{"compound": "Ga₂TeSe", "space_group": "P3m1", "method": "MACE-MPA-0+D3(BJ) (machine-learned potential)", "Voigt–Reuss–Hill shear modulus [GPa]": 18.70, "VRH Young's modulus [GPa]": 46.77, "elastic constant C11 [GPa]": 72.22, "elastic constant C12 [GPa]": 22.39, "elastic constant C13 [GPa]": 14.37, "elastic constant C33 [GPa]": 44.44}
{"compound": "GeScSbSe₄", "space_group": "I-4m2", "system": "+2.4% [001] uniaxial strain", "method": "RPBE", "ΔE vs. the undeformed cell [meV/atom]": 3.848, "uniaxial stress (+ tensile, − compressive) [GPa]": 1.885}